We ran DFT-r2SCAN on BAs (F-43m) ((111)[11-2] shear with a fixed superimposed hydrostatic pressure of 4 GPa, other stresses relaxed to their hydrostatic values, stress and strain in excess of the hydrostatic preload) and found that its d(B–As) of the most stretched bond at shear strain γ = 38.5% is 2.169 Å, its d(B–As) of the most stretched bond at shear strain γ = 42% is 2.187 Å, its d(B–As) of the most stretched bond at shear strain γ = 45.5% is 2.205 Å, its d(B–As) of the most stretched bond at shear strain γ = 49% is 2.226 Å, its d(B–As) of the most stretched bond at shear strain γ = 52.5% is 2.249 Å and its d(B–As) of the most stretched bond at shear strain γ = 56% is 2.278 Å.